Calculated properties

amorphous indium gallium zinc oxide with an atomic ratio of In:Ga:Zn = 1:2:1, O atom (bonded to 2 Ga and 2 Zn; 2.64 Å from the defect) at an O vacancy (charge +2; the missing O was bonded to 2 Ga and 1 Zn; nearest metals Ga at 1.9 Å, Zn at 2.3 Å, Ga at 2.6 Å, Zn at 3.2 Å and Zn at 3.2 Å) | r2SCAN (remark: such values missed their lab check; a learned potential made the glass) | ¹⁷O C_Q: 2.47 MHz | asymmetry parameter η of the electric field gradient tensor: 0.66